Computed values

Crystal & Symmetry & Theory & Remark & Formation energy [eV per atom] \\
\hline
La4Se3S & Pm-3m & r2SCAN+D3(BJ)-ATM & - & -2.33 \\
NbMoSe$_{4}$ & C2/m & mBEEF & doubtful: it includes the strain energy of another functional's geometry & -0.69 \\
Co3Si2 & P-3m1 & DFT (PBEsol) & - & -0.49 \\
Li2ZrF6 & P-31m & r2SCAN+rVV10 & - & -3.73 \\
NaZn2GaO4 & I-42m & DFT-LDA & - & -1.85 \\
SrCaPt$_{2}$Al$_{6}$ & Amm2 & r2SCAN+SOC & - & -0.73 \\
Cs$_{4}$Mg$_{2}$Cd$_{2}$SbAs$_{3}$ & Fmm2 & DFT (PBEsol) & - & -0.54 \\
Pd$_{4}$SnPb & Pmn2$_{1}$ & WC & doubtful: it includes the strain energy of another functional's geometry & -0.35 \\